Simulation summary

amorphous InGaZnO4 surface with an OH density of 6.9 nm⁻², reaction O-H* + HfCl4 → O-HfCl3* + HCl at a full inhibitor layer of aniline (bound by aniline + OH* → C6H6N* + H2O; 4.3 per nm²), supercell area of 1.16 nm²
functional: HSE06-D3(BJ)//r2SCAN+rVV10
remark: not checked against measurements; one patch of a glass that a learned potential made; the slab has a lower form
reaction energy (from the separated reactants to the separated products): 0.15 eV

CO adsorbed on Si-terminated C54-TiSi2(111)
functional: detailed balance with unit sticking on r2SCAN+rVV10//rev-vdW-DF2
remark: the same calculation in rev-vdW-DF2 missed its lab check on binding energies
log10 of the desorption rate constant in s⁻¹ (200 °C): 1.9
log10 of the desorption rate constant in s⁻¹ (300 °C): 4.3
log10 of the desorption rate constant in s⁻¹ (400 °C): 5.9

H2SO4-promoted aqueous-phase hydrolysis of the Si-O linkage in the Si(OSiH3)(OH)2-OSiH3 cluster representing SiO2, extra explicit H2O: 3, etchant: 1 mol/L, preassociated, mechanism: associative
functional: PBE0-D3(BJ)/SMD//B3LYP-D4
remark: this method missed its lab check
Gibbs energy of the product complex relative to the separated reactants (25 °C): 35.8 kJ/mol

gas-phase dissociative ionization e⁻ + Sn(OtBu)4 → Sn(OtBu)3⁺ + OtBu + 2 e⁻
functional: r2SCAN-D4//ωB97X-D3(BJ)
remark: not checked against measurements
thermochemical threshold energy at 0 K: 9.89 eV